At the r2SCAN meta-GGA level, Ta-for-Al substitution at the Σ5 (310)[001] symmetric tilt grain boundary in NiAl of CsCl type (Al-site substitution at the loosest site, GB area per solute 0.78 nm²) (remark: not checked against measurements) shows a segregation energy from a substitutional site in bulk NiAl (negative if bound) of -0.39 eV.
At the r2SCAN meta-GGA level, P_Al at the NiAl(110)/α-quartz SiO₂(0001) coincidence interface with O-terminated SiO₂ (interfacial solute density of one atom per 1.74 nm², 15:8 surface cells in coincidence at 30°, SiO₂ side strained by 2.9% and 0.8%) (remark: not checked against measurements; an idealized interface, with no sites tried inside the SiO2; the partner has distorted) shows a segregation energy from a substitutional site in bulk NiAl (negative if bound) (most stable site) of -1.46 eV.